r2SCAN meta-GGA run on 1T-NbSe2 finished: density of states within about 0.2 eV of the Fermi level = 0.522 states/eV per atom, mean Fermi velocity = 5.266 10⁵ m/s
GGA-PBEsol run on (001) IrS2 surface (space group Pa-3), 8.5 Å film finished: density of states within about 0.2 eV of the Fermi level = 0.456 states/eV per atom